Calculated properties

When GaRb4Br5 [I4] is calculated with r²SCAN, the hole effective mass (harmonic mean over directions) is 1.820 m_0.
When AlGaBAs3 [P3m1] (under an applied pressure of 5 GPa) is calculated with HSE06, the computed smallest valence-to-conduction band gap at the same k-point is 1.227 eV.